* In₄PtSc₅ [P4/mmm], (110) facet, thickness t = 9.2 Å: r²SCAN density of states N(E) averaged over approximately E_F ± 0.2 eV 0.635 states/eV per atom
* MoWS₂Se₂ [Pmc2₁], freestanding sheet, 1L: HSE06+D3(BJ) EA 3.80 eV
* Ag₃Pt [I4/mmm], Au-for-Ag substitution (site 1 of 2), on 1 of 24 sublattice sites: LDA density of states N(E) averaged over approximately E_F ± 0.4 eV 0.306 states/eV per atom
* CaMnCl4, Cr substituting for Mn in a sheet, 1 in 6: GGA-PBEsol computed max. energy gap near E_F 0.810 eV, computed energy gap between occupied and unoccupied states 0.810 eV
* CaNbPd6 [P4/mmm], neutral Pd vacancy (next to 2 Ca, 2 Nb and 8 Pd), 32-atom cell, from the pure elements: PET-MAD-S 1.6 (machine-learned potential) defect formation energy 2.01 eV
* Zn₃Mg₂STe₄ [R3m], (112̄0) facet, thickness t = 4.3 Å: LDA surface energy σ 0.44 J m-2
* RbAgO2 [C2/c], (100) surface, 16.3 Å film: HSE ionization potential 6.19 eV
* SnAuSb [P3m1], neutral Sn on the Au site, 27-atom simulation cell: r²SCAN density of states N(E) averaged over approximately E_F ± 0.4 eV 0.487 states/eV per atom
* Rh₈Ir₇CoTi₈ [P2]: r²SCAN (remark: doubtful: the cells may be in different spin or electronic states, so their differences needn't come from the stated change) ΔE_mix vs. P2/c TiIrRh and P2/c TiCoRh 7.605 meV atom⁻¹
* Rh₄Sc₅La [P4/mmm], neutral Sc on the Rh site (site 2 of 2), 40-atom simulation cell: MS-B86bl density of states N(E) averaged over approximately E_F ± 0.4 eV 0.704 states/eV per atom
* Sc₂Ba₂Sb₂P [I4/mmm], (100) facet, thickness t = 4.9 Å: HSE (remark: doubtful: it includes the strain energy of another functional's geometry) surface energy σ 0.60 J m-2
* VCsS₂ [C2/c], (100) facet, thickness t = 10.2 Å: GGA-PBEsol surface energy σ 0.23 J m-2
* ZnMgS₂ [Pna2₁], O-for-S substitution (site 2 of 2), on 1 of 16 sublattice sites: GGA-PBEsol computed max. energy gap near E_F 2.421 eV, computed energy gap between occupied and unoccupied states 2.421 eV
* LaKSSe [R3m]: PET-MAD-S 1.6 (machine-learned potential) bulk modulus K 36 GPa
* Sr2As3P3 [Cm]: HSE (remark: doubtful: it includes the strain energy of another functional's geometry) formation energy from the elements -0.67 eV atom⁻¹
* ZrS₂, Se-for-S substitution in a sheet, 5.56% Se substitution: GGA-PBEsol ionization potential 6.32 eV
* SnInSb [R3m], Cd-for-In substitution (site 1 of 2), on 1 of 8 sublattice sites: HSE ΔE_sub 0.01 eV
* HfCuScSe₄ [Imma]: SCAN0 computed max. energy gap near E_F 1.446 eV, computed energy gap between occupied and unoccupied states 1.446 eV
* WPt6In [P4/mmm], neutral In-on-Pt antisite (next to 4 In and 8 Pt), 32-atom cell, from the pure elements: GGA-PBEsol defect formation energy 0.93 eV
* AlIn₆As₆Sb [R3m], neutral As vacancy (site 2 of 6), 42-atom supercell, referenced to the pure elements: SevenNet-0 (machine-learned potential) defect formation energy 1.52 eV
* hexagonal delafossite CuScO₂, Y-for-Sc substitution, on 1 of 8 sublattice sites: PET-OMat-S (machine-learned potential) ΔE_sub 0.17 eV
* Cd₃O₂Cl₂ [P2₁/c], (001) facet, thickness t = 8.9 Å: r²SCAN computed band gap E_g 2.15 eV
* Ca3YHf2As6 [C2/m], (010) surface, 11.9 Å film: r²SCAN+SOC (remark: doubtful: it includes the strain energy of another functional's geometry) surface energy σ 1.15 J m-2
* AlCu₃Nb₂ [P6₃/mmc], (101̄0) facet, thickness t = 8.5 Å: HSE electron work function 3.79 eV
* Ga₄NiTi₅ [P4/mmm], (110) facet, thickness t = 5.9 Å: r²SCAN computed band gap E_g 0.00 eV
* orthorhombic CaGe₂O₅, Te-for-Ge substitution (6-fold site), on 1 of 8 sublattice sites: HSE ΔE_sub 4.51 eV
* Al₃Sc₂La [P4/mmm], (110) facet, thickness t = 9.8 Å: r²SCAN+SOC electron work function 3.08 eV
* MnSbS₂Cl [Pnma]: HSE (remark: not the ground state) volume 23.0 Å3/atom
* RbGeVCl6 [P312], (11-20) surface, 6.5 Å film: r²SCAN ionization potential 6.11 eV
* NbTaC₂ [P3̄m1], B-for-C substitution (next to 4 Nb and 1 Ta), on 1 of 16 sublattice sites: GGA-PBEsol (remark: doubtful) ΔE_sub 0.57 eV
* Cu₅Au [Cmmm], (010) facet, thickness t = 11.0 Å: LDA (remark: doubtful: it includes the strain energy of another functional's geometry) surface energy σ 2.37 J m-2
* Ge₃N₄ [I4₁/amd], Ru-for-Ge substitution (6-fold site), on 1 of 12 sublattice sites: r²SCAN (remark: doubtful) maximum spin magnetic moment on a single atom 1.281 μB